Calculated properties

Compound  Space group  System  Functional  Remark  Result  experimental value
HfPt3S3SeTe4  -  isolated sheet  PBE  doubtful: it includes the strain energy of another functional's geometry  mixing energy relative to isostructural HfPt3S3Se5 and HfPt3S3Te5 sheets 9.189 meV atom⁻¹  -
ordered Hf0.5Zr0.5GeO4  No. 82  Bi_Ge (site 2 of 2), substituted fraction x = 1/4  PBE  -  unit-cell parameter a 5.024 Å; lattice parameter c 10.72 Å; average distance from the dopant site to its 4 nearest neighbors 2.123 Å; relative variation of the volume per atom 5.806 %  -
Ge4OSSeTe  No. 6  -  rVV10  doubtful: the cell and its end members may not have kept one structure  energy relative to the composition-weighted average of Ge4S2SeTe and Ge4O2SeTe in their Pm forms 31.55 meV atom⁻¹  -
Bi2Te3  R-3m  sheet, 2 layers  LDA  -  ionization energy 5.19 eV  Bi2Te3 (R-3m): ionisation energy 5.3 eV (photoemission threshold)